DFT results

rock-salt MgO, Sn on the Mg site (Sn<sub>Mg</sub>), charge +2, atom: Mg with 6 O at 2.04 to 2.16 Å, 3.1 Å from the defect
functional: r2SCAN
net Bader charge on Mg in the ground state: 1.67 e
Bader charge difference Δq of Mg (defective minus pristine crystal): 0.00 e